{"compound": "Zr5InPb3", "space_group": "P63/mcm", "system": "Na substituting for Zr (7-fold site), 1 in 20", "method": "DFT-LDA", "density of states within about 0.4 eV of the Fermi level [states/eV per atom]": 0.740}
{"compound": "NiAuIn2", "system": "slab model of the (11-20) surface, roughly 8 Å in thickness, outermost In sites occupied by Sn", "method": "MGGAC", "calculated band gap [eV]": 0.00}
{"compound": "Ta5Ru6Pt", "space_group": "Immm", "system": "(001) surface, 6.3 Å film", "method": "PBEsol+DMFT", "largest lasting moment of a d shell in the paramagnet [μB]": 0.105, "largest instantaneous moment of a d shell [μB]": 1.517, "mass enhancement of the quasiparticles": 1.109}
{"compound": "Y2RuNi", "space_group": "#225", "system": "neutral missing Ru atom (VRu), 32-atom supercell, referenced to the pure elements", "method": "SevenNet-l3i5 (machine-learned potential)", "defect formation energy [eV]": 0.90}
{"compound": "L12 CrPt3", "space_group": "Pm-3m", "system": "As substituting for Cr, 1 in 8", "method": "BEEF-vdW", "density of states within about 0.4 eV of the Fermi level [states/eV per atom]": 1.141, "spin polarisation near the Fermi level [%]": 51.69, "net spin moment of the cell [μB]": 20.65, "largest spin moment on one atom [μB]": 2.891}
{"compound": "CaAg2SiSe4", "space_group": "I222", "system": "(100) surface, 3.5 Å film", "method": "HISS", "calculated smallest direct gap [eV]": 3.304}
{"compound": "MnI4", "space_group": "#2", "system": "Re-for-Mn substitution (ReMn), 1 of 6 replaced", "method": "r2SCAN+rVV10", "remark": "doubtful: the moment doesn't fit the electron count, so bands are partly filled on this k-mesh", "net spin moment of the cell [μB]": 18.25, "largest spin moment on one atom [μB]": 3.964}
{"compound": "CoCuIn2", "space_group": "#191", "system": "Al-for-In substitution (AlIn) (next to 3 Co, 3 Cu and 3 In), 1 of 18 replaced", "method": "r2SCAN+rVV10", "density of states within about 0.4 eV of the Fermi level [states/eV per atom]": 0.363, "spin polarisation near the Fermi level [%]": -27.61, "net spin moment of the cell [μB]": 12.96, "largest spin moment on one atom [μB]": 1.625}
{"compound": "Ag2In5Sn", "space_group": "#8", "method": "GGA-PBEsol", "density of states within about 0.2 eV of the Fermi level [states/eV per atom]": 0.385, "shear modulus (Hill average) [GPa]": 6.57, "Young's modulus (Hill average) [GPa]": 18.87, "Poisson's ratio (Hill average)": 0.436, "longitudinal speed of sound in a polycrystal [km/s]": 2.651, "transverse speed of sound in a polycrystal [km/s]": 0.894}
{"compound": "CdZn5Te6", "space_group": "#156", "method": "r2SCAN meta-GGA", "calculated widest gap near the Fermi level [eV]": 1.450, "calculated gap between filled and empty levels [eV]": 1.450}
{"compound": "Mg4Y5Zn", "space_group": "P4/mmm", "method": "GGA-PBEsol", "volume [Å³/atom]": 25.6}
{"compound": "TaNbAgS4", "space_group": "#156", "system": "freestanding sheet, 2-layer stack", "method": "MS-PBEl", "calculated band gap [eV]": 0.00}